Sr3Y2Sb4 (R3c) was studied in r2SCAN meta-GGA, where its magnetization M equals 0.0 μB per atom.

Within r2SCAN meta-GGA, hexagonal aluminum orthophosphate (P-6m2, hexagonal) is found to have a magnetization M of 0.0 μB per atom.

Within r2SCAN+rVV10, trigonal ScGaTe2Se (P-3m1, trigonal) is found to have a magnetization M of 0.0 μB per atom.

Rb2CdOF2 (Immm) was studied in r2SCAN+rVV10, where its magnetization M equals 0.0 μB per atom.

Within r2SCAN+U, orthorhombic Li12MnO7 (Pnma, orthorhombic) is found to have a magnetization M of 0.0 μB per atom.

Within r2SCAN+rVV10, tetragonal BiSc2F3 (P4mm, tetragonal) is found to have a magnetization M of 0.0 μB per atom.

orthorhombic Ge2SiS6 (Ibam, orthorhombic) was studied in r2SCAN+rVV10, where its magnetization M equals 0.0 μB per atom.

Within r2SCAN meta-GGA, hexagonal LaPd6Si3 (P-6m2, hexagonal) is found to have a magnetization M of 0.0 μB per atom.

Within r2SCAN meta-GGA, tetragonal MgMn3GeSe2 (P4/nmm, tetragonal) is found to have a magnetization M of 0.0 μB per atom.

Within r2SCAN meta-GGA, Sr7Sc2Hf4V2As2O17 (I4/mmm) is found to have a magnetization M of 0.0 μB per atom.

Within r2SCAN meta-GGA, triclinic CaCeEuYBi2Au2O12 (P1, triclinic) (remark: the magnetic order is undecided) is found to have a magnetization M of 0.3 μB per atom.

Within r2SCAN+rVV10, Sb4Se5S (R-3m) is found to have a magnetization M of 0.0 μB per atom.